First-principles data

Q: What does transition-state theory on optB88-vdW//r²SCAN+rVV10 (no better than guessing on published processes) give for the initial uptake of tetrakis(dimethylamido)hafnium after the inhibitor 3-hexyne (100 Pa; a full layer wherever it stays) on clean (110) surface of molybdenum in comparison with amorphous HfO₂ bearing 6.7 OH per square nanometer (precursor at 10 Pa) (remark: r2SCAN+rVV10 missed its lab check on sticking probabilities; first steps on ideal surfaces, not a film's selectivity; one patch of a glass that a learned potential made; this approach missed its lab check on selectivity; uptake on Mo(110) is rough)?
A: The log10 of the Mo(110)/HfO₂ uptake rate ratio at 150 °C is -27.9, the log10 of the Mo(110)/HfO₂ uptake rate ratio at 250 °C is -24.5 and the log10 of the Mo(110)/HfO₂ uptake rate ratio at 350 °C is -22.2.